crystal & symmetry & case & theory & remark & result \\
\hline
hexagonal La2O3 & P-3m1 & Sc migration by the vacancy mechanism, path: the lowest for long-range travel within one plane, on La's site, paired with a vacancy of La, charge -3 & r2SCAN & a rival form or path lies close; not checked against measurements & migration barrier at a hydrostatic volumetric strain of -1.5% 1.822 eV; migration barrier at a hydrostatic volumetric strain of +1.5% 1.692 eV; activation energy for migration under -2% biaxial strain in the (001) plane 1.945 eV; activation energy for migration under +2% biaxial strain in the (001) plane 1.524 eV; migration energy at -1% strain under uniaxial stress along [100], most favorable orientation 1.590 eV; migration energy at +1% strain under uniaxial stress along [100], most favorable orientation 1.642 eV \\
amorphous Ga2O3 (a-Ga2O3) & - & O atom (bonded to 3 Ga; 2.82 Å from the defect) at interstitial H (charge -1; as a hydroxyl; nearest metals Ga at 2.5 Å, Ga at 2.5 Å, Ga at 2.7 Å, Ga at 3.2 Å and Ga at 3.2 Å) & r2SCAN & such values missed their lab check; a learned potential made the glass; metals trap two of the electrons & nuclear quadrupole coupling constant C_Q of ¹⁷O 5.62 MHz; asymmetry parameter η of the electric field gradient tensor 0.18 \\